Simulation summary

| Crystal | Symmetry | Case | Functional | Remark | Result |
|---|---|---|---|---|---|
| PtVO4 | Cmmm | temperature: 300 | HSE | without scattering by spins | lattice thermal conductivity along the most conductive direction at 300 K from the Boltzmann transport equation with HSE06 77.17 W m-1 K-1; HSE06-BTE average κ_lat at 300 K with no isotope scattering 48.38 W m-1 K-1; 300 K lattice thermal conductivity (LTC) along a from the Peierls–Boltzmann equation using HSE06 35.21 W m-1 K-1; κph,b (300 K, HSE06 BTE) 31.83 W m-1 K-1; c-axis lattice thermal conductivity at 300 K from the Boltzmann transport equation with HSE06 77.17 W m-1 K-1 |
| ilmenite-type zinc tin trioxide | R-3 | temperature: 300 | HSE | - | lattice thermal conductivity along the most conductive direction at 300 K from the Boltzmann transport equation with HSE06 6.99 W m-1 K-1; HSE06-BTE average κ_lat at 300 K with no isotope scattering 6.38 W m-1 K-1; 4-phonon scattering normalised by total scattering for heat-transporting modes at 300 K (phonon Boltzmann equation, HSE06 hybrid DFT) 13.2 %; phonon mean free path at 50% cumulative lattice thermal conductivity at 300 K (BTE, HSE06) 36.0 nm; 300 K lattice thermal conductivity (LTC) along a from the Peierls–Boltzmann equation using HSE06 6.99 W m-1 K-1; κph,b (300 K, HSE06 BTE) 6.99 W m-1 K-1 |